Calculated properties

Crystal & Symmetry & System & Functional & Result \\
\hline
NiAs-type vanadium monophosphide & - & hydrogen interstitial (H_i) & r²SCAN+rVV10 & E_bind (single H interstitial) -0.87 eV; relaxation volume of one H interstitial -0.1 Å³; change in total magnetic moment of the cell on adding one H atom 0.04 Bohr magnetons \\
Er8BeAl7O24 & No. 1 & - & r²SCAN0 & ρ 8.07 g/cm3; signed distance to the hull of all other phases (positive above) 64 meV per atom \\